First-principles data

HSE06 hybrid DFT run on clinopyroxene NaFeGe₂O₆, neutral O vacancy (V_{O}) (2-fold site), 40-atom cell (remark: not the ground state) finished: calculated largest gap near EF = 2.303 eV, calculated occupied-unoccupied gap = 2.303 eV, total magnetization of the cell = 20 Bohr magnetons, maximum spin magnetic moment on a single atom = 4.167 Bohr magnetons
r2SCAN+D4 run on In₂AlF₆ (C2/m) finished: formation energy = -2.97 eV atom⁻¹
HSEsol run on Pd4Al7Co (Amm2), middle pair finished: DOS within ~0.4 eV of EF = 0.345 states/eV per atom, degree of spin polarisation around EF = -5.20 %, total magnetization of the cell = 3.887 Bohr magnetons, maximum spin magnetic moment on a single atom = 2.069 Bohr magnetons
PET-OMAD-S (machine-learned potential) run on Au₅Cu₄Al (P4/mmm), Pd incorporated on the Au sublattice (Pd_{Au}) (next to 2 Au and 8 Cu), 1 in 20 finished: energy of substitution = -0.24 eV
PET-OMat-S (machine-learned potential) run on Y₄Ni₃Bi₈ (P4̄m2), neutral Ni vacancy (V_{Ni}) (site 3 of 3), 30-atom cell, from the pure elements finished: defect formation enthalpy ΔHf = 0.44 eV
rVV10 run on InSb3S6 (Cmc21) finished: formation energy = -0.39 eV atom⁻¹
DFT (PBEsol) run on Ti₃NbGe₈ (C222), neutral Ge vacancy (V_{Ge}) (next to 5 Ge, 1 Nb and 4 Ti), 24-atom cell, from the pure elements finished: defect formation enthalpy ΔHf = 1.93 eV
DFT (PBEsol) run on Sc₅GeSe₅ (C2/m) finished: formation energy = -1.61 eV atom⁻¹
r2SCAN+SOC run on Na6CdGe2 (C2/m), Sb substituting for Cd, 1 in 4 finished: DOS within ~0.4 eV of EF = 0.257 states/eV per atom
r2SCAN meta-GGA run on FeCoSi (P6̄2m), neutral antisite Fe on the Co sublattice (Fe_{Co}), 27-atom cell finished: average outward breathing displacement of the defect's nearest neighbours = 0.079 Å, largest atomic shift in the host crystal = 0.187 Å
HSE06 hybrid DFT run on Cs₂MgCdP₂ (P4̄m2), neutral Cs self-interstitial (Csᵢ), 24-atom cell, from the pure elements (remark: doubtful: it includes the strain energy of another functional's geometry) finished: defect formation enthalpy ΔHf = 4.07 eV
r2SCAN meta-GGA run on BaCuSn (P4/nmm), Zr incorporated on the Ba sublattice (Zr_{Ba}), 1 in 8 finished: DOS within ~0.4 eV of EF = 0.536 states/eV per atom